Computed values

1. rhombohedral Mn₂PdNiSb₂ (R3m, #160), +2% (0001) biaxial strain: DFT-PBEsol cell parameter a 4.294 Å, length of lattice vector c 20.43 Å, calculated density 7.919 g cm⁻³, mean distance to the closest neighbouring atom 2.546 Å, shortest center-to-vertex distance in the Pd coordination polyhedron 2.636 Å, longest Pd bond length in the first coordination shell 2.653 Å
2. orthorhombic Co₂AgCu (Pmma, #51): HSEsol (remark: doubtful: it includes the strain energy of another functional's geometry) energy relative to the ordered P4mm structure -6.230 meV/atom
3. Ca3YPt4 (I4/mmm): hybrid DFT (HSE06) C33 111.9 GPa, C44 34.87 GPa, VRH Poisson's ratio 0.312, aggregate compressional wave velocity V_P 3.561 km s⁻¹, polycrystalline transverse sound velocity 1.860 km s⁻¹, Θ_D (elastic) 223.8 K
4. tetragonal CaSnS₂ (P4/mmm, #123): DFT (r2SCAN) shear modulus (VRH average) 34.07 GPa, Young's modulus E in the Hill approximation 85.99 GPa, energy relative to the P21/m phase -18.31 meV/atom, VRH Poisson's ratio 0.262, aggregate compressional wave velocity V_P 5.224 km s⁻¹, polycrystalline transverse sound velocity 2.967 km s⁻¹
5. monoclinic Ba₂Bi₂O₇ (C2/m, #12), (010)-plane biaxial strain: -3.6%, cell clamped out of plane: DFT-PBEsol calculated band-gap energy 1.08 eV
6. tetragonal La₂S₂Te (I4/mmm, #139): DFT-PBEsol cell volume per atom 29.0 A^3/atom
7. Hg2SeTe (I212121): Stillinger-Weber (force field) E_rel (reference: P4̄m2 ordering, 33% unlike pairs) -2.306 meV/atom
8. Ir3RuO8 (R-3): DFT-PBEsol density of electronic states g(E) within roughly 0.4 eV on either side of the Fermi level 0.604 states/eV per atom
9. tetragonal LuScSi (I4/mmm, #139): DFT (r2SCAN) E_f -0.69 eV per atom
10. monoclinic Sr₃CaMg₄O₈ (Pm, #6): DFT (r2SCAN) average Mg-site bond length (4 nearest neighbors) 2.060 Å
11. tetragonal MgPt₂Al (P4/mmm, #123), uniaxial strain ∥ [001]: +0.5%: DFT-PBEsol cell volume per atom 14.9 A^3/atom
12. trigonal HgZn₅S₅Se (P3m1, #156): DFT (LDA) E_f -0.72 eV per atom